Computed values

1. SiO2 (Imma), +1.6% biaxial strain in the (100) plane, other dimensions held: revPBE+D3(BJ) electron effective mass 0.59 m_e [experiment: SiO2 (amorphous): electron mass 0.5 m_e (film, tunnelling effective mass, thermally grown thin oxide, Fowler-Nordheim tunnelling)]